With RPA@r2SCAN, we obtain for In2BiSb [P4mm] (remark: doubtful: it includes the strain energy of another functional's geometry) a ΔH_mix relative to InBi (P4/nmm) and InSb (P4/nmm) of 5.373 meV per atom.